Simulation summary

* ordered Sc$_{0.25}$In$_{0.75}$N [Pm$\bar{3}$m, No. 221], -1.2% [111] uniaxial strain: PBE0 calculated band gap 1.73 eV
* Al$_{3}$InP$_{2}$As$_{2}$ [Pmm2, No. 25]: HSE06@PBE calculated band gap 1.78 eV
* ordered Ge$_{0.4}$Si$_{0.6}$ [C2/m, No. 12], +1% biaxial strain parallel to (001): GFN1-xTB (tight binding) energy relative to the unstrained cell 1.951 meV/atom, mean in-plane stress, positive in tension 1.354 GPa
* MoHfN$_{2}$F$_{2}$ [P$\bar{4}$m2, No. 115]: DFT-PBEsol density 8.745 g/cm³, mean distance to the nearest neighbour 2.151 Å, lattice constant a 3.579 Å, lattice constant c 5.046 Å, mean distance from the Mo site to its 8 nearest neighbours 2.181 Å
* KSnPBr2 [P-6m2]: PW91 (remark: doubtful) density of states within about 0.2 eV of the Fermi level 0.917 states/eV per atom
* TaScPb$_{2}$S$_{6}$ [Pmna, No. 53]: PET-OMAD-S (machine-learned potential) highest zone-centre vibration of the computed cell 417.1 cm⁻¹, energy relative to the C2/m order 16.00 meV/atom
* MoTiN [I4$_{1}$md, No. 109], +2.4% strain along the [100] axis, no transverse cell relaxation: DFT-PBEsol calculated band gap 0.00 eV
* C15 TaCo2 [Fd-3m], +2.4% uniaxial strain along [001]: DFT-PBE density of states within about 0.2 eV of the Fermi level 1.428 states/eV per atom, spin polarisation near the Fermi level -25.68 %, largest spin moment on one atom 0.393 μB, energy relative to the unstrained cell 6.030 meV/atom, uniaxial stress, positive in tension 6.263 GPa